First-principles data

YMnSn2 in Pbam was studied in r²SCAN, where its magnetization equals 0.47 T and its degree of spin polarisation at the Fermi energy equals -9 %.
Ba4Co3Cu5O24Sr4 in P1 was studied in HSE06, where its calculated bandgap energy equals 0.00 eV.
BrCa2Cl3 in R-3m was studied in r2SCAN+rVV10 shifted to the HSE06 gap, where its real part of the refractive index at 589 nm with the electric field perpendicular to c equals 1.72 and its refractive index for 589 nm light polarised parallel to the c-axis equals 1.69.
Ce2Ni7P4 in Pmn21 was studied in r²SCAN, where its unscreened intraband plasma energy equals 1.30 eV, its unscreened plasma energy (minimum over polarisation directions) equals 0.99 eV, its position of the lowest plasmon resonance equals 17.61 eV, its solar absorptance at zero transmittance equals 47 %, its daylight transmission at 10 nm thickness equals 29 % and its hyperbolic bandwidth equals 0.00 eV.